Computed values

Formula, Space group, Case, Functional, Remark, Result
"a-SiO₂ surface, OH coverage 4.1 nm⁻²", -, "etch step (*O)3Si(OH) + H2O(g) → (*O)2Si(OH)2 + *OH (H2O breaking the Si-O back bond), Si site, starting Si-O bonds (Å): 1.60, 1.63, 1.64, 1.64, cell 1.45 nm²", r2SCAN+rVV10, "this method missed its lab check on barriers; a higher saddle may lie on the way; one patch of a glass that a learned potential made; one site of one small amorphous model; the surface is metastable, as it has a lower form", activation barrier relative to the adsorbed state 1.59 eV; transition state energy with respect to the separated reactants 0.93 eV; reverse activation energy 1.86 eV
isolated neutral N–I atom pair, -, "lowest-energy electronic solution found, vs. two non-interacting atoms", scalar-relativistic ωB97M-V, not checked against measurements, E_int at R = 0.5 Å 780.6 eV; E_int at R = 0.6 Å 444.7 eV; E_int at R = 0.7 Å 267.2 eV; E_int at R = 0.8 Å 169.3 eV; E_int at R = 0.9 Å 110.5 eV; E_int at R = 1 Å 69.74 eV
free-standing (011) slab of polar orthorhombic (Pca21) Hf₀.₅Zr₀.₅O₂ with 4 cation layers, -, "polarized along c, alternating planes of hafnium and zirconium, F⁻ attached to the positive face and fluorine substituted for oxygen on the negative face, 1 of each per 37 Å²", r2SCAN+rVV10, not checked against measurements, in-plane surface stress τ in the direction of the 5.25 Å cell vector (positive in tension) -0.69 N/m; surface stress τ transverse to the 5.25 Å unit-cell edge (τ > 0 tensile) 3.32 N/m; surface shear stress magnitude along the 5.25 Å cell vector 0.01 N/m
gaseous MoCpCl2, -, name: dichloro(cyclopentadienyl)molybdenum, binary-encounter-Bethe (BEB) theory on Hartree-Fock orbitals with an ωB97M-V threshold, not checked against measurements; Hartree-Fock's electronic state may differ from DFT's, peak electron-impact TICS 20.8 Å²; electron energy at which the ionization cross section peaks 73 eV
Si3Ge (P-4m2) with Bi on 0.694% of the Si sites (2.5×10²⁰ cm⁻³), -, "ordered alloy, periodic array of neutral dopants, site beside 2 Si and 2 Ge, at the undoped r2SCAN lattice, site symmetry mm2, no spin-orbit coupling", r2SCAN, "not checked against measurements; another form is close in energy, and other methods may prefer it", "band velocity renormalization v/v_undoped at the Fermi surface (corrected for Brillouin-zone folding) 0.99; spectral weight of the unfolded band at the Fermi surface 96 %; fraction of the band's weight on bismuth at the Fermi surface 1.7 %; Fermi-surface band character from the original atom on the dopant site, before substitution 0.5 %"
"Hf₀.₅Zr₀.₅O₂:Ce (Pca2₁, Ce on 6.25% of cation sites)", -, "film orientation (111), biaxial strain +3%, alloy model: one Hf₁₅Zr₁₅Ce₂O₆₄ SQS, domain state: single, tensor axes: 1 = long axis, 3 = P direction from the fluorite reference", LDA, not checked against measurements, elastic stiffness C44 76 GPa; elastic stiffness C55 55 GPa; elastic stiffness C66 97 GPa
Nb₄V₂Si₅, No. 72, "r2SCAN-relaxed structure, c < a < b", LAK, -, ballistic conductance per unit area across the (111) plane 0.420 ×10¹⁵ S/m²
gas-phase ion-pair formation e⁻ + AsH2(NEt2) → AsH2⁻ + NEt2⁺ (rearranged) + e⁻, -, -, CCSD(T)//ωB97X-D3(BJ), not checked against measurements, reaction threshold energy from thermochemistry at 0 K 6.14 eV
CH3I adsorbed on Si-terminated IrSi(011) (axes b < a < c), -, -, r2SCAN+rVV10//rev-vdW-DF2, the same calculation in rev-vdW-DF2 missed its lab check on binding energies, "ΔG_ads (harmonic approximation, 200 °C, 10 Pa) 0.40 eV; ΔG_ads (harmonic approximation, 300 °C, 10 Pa) 0.62 eV; ΔG_ads (harmonic approximation, 400 °C, 10 Pa) 0.84 eV"
monoclinic HfO₂, -, "oxygen–oxygen defect pair (Oᵢ–Oᵢ), charge +1, spin 1/2, about C1 symmetry, nucleus: Hf with 8 O at 2.08 to 2.26 Å, 2.21 Å from the atom with the most spin", HSE06, the isotropic part lacks core polarization, isotropic component of the ¹⁷⁷Hf hyperfine tensor -14.4 MHz; dipolar ¹⁷⁷Hf hyperfine coupling constant T (A∥ = a_iso + 2T) -0.50 MHz
cyclo[CH(SiCl)CHCHCHCH] ring adsorbed on Si-terminated PtSi(011) (b < a < c setting), -, -, optB88-vdW//rev-vdW-DF2, the same calculation in rev-vdW-DF2 missed its lab check, "E_form using HCl, SiH₄, CH₄ and H₂ gases as references 3.16 eV"
niccolite (NiAs), -, cell and coordinates from the r²SCAN meta-GGA, HSE06, the lattice has imaginary phonons at 295 K in one or more functionals, vF (Fermi-surface average) 10.1 ×10⁵ m/s
hcp Ru, No. 194, "vacancy-assisted diffusion of substitutional aluminum on ruthenium sites, path: the lowest for long-range travel", RPBE, a rival form or path lies close; the same calculation in PBEsol missed its lab check, "ΔVm (> 0 if the migration barrier rises under compression) 1.8 Å^3; biaxial strain sensitivity of the activation energy for migration, (001) plane, tension positive -78 meV/%; minimum strain derivative of the migration barrier over orientations, uniaxial stress along [100] (tensile strain positive) -61 meV/%; highest change in migration barrier per unit tensile strain over all orientations, uniaxial stress along [100] 24 meV/%"
CaCu2Ge2, I4/mmm, -, HSE06, not checked against measurements, combined area of the spin-up and spin-down Fermi surfaces 24.4 Å⁻²; vF (Fermi-surface average) 10.6 ×10⁵ m/s; Fermi-level DOS per atom 0.250 states/(eV atom)
gas-phase reaction Ir(CH2CHCHCH2)Cp → Ir(CH2CHCHCH)Cp + H, -, -, r2SCAN+rVV10//PBE0-D3(BJ), not checked against measurements, "heat of reaction, ΔH, at 298 K 393.0 kJ/mol"
"(OH + H)/Si₀.₅Ge₀.₅(100) (Si–OH and Ge–H on each dimer, alternate sides of the row)", -, "C atom (in C2H6In; bonded to 3 H and In; one of 2 alike) of reacted InMe3 (split into C2H6In (on Ge and O) and CH3 (on Si)), adsorbate coverage of 0.82 per nm²", PBEsol ΔSCF on r2SCAN+rVV10 geometries, "its lab check passed, but had no case like this; one random arrangement of the alloy; other products may be lower", "C 1s core ionization energy (relative to the vacuum level of the surface with no adsorbate, calibrated using one experimental peak) 288.01 eV"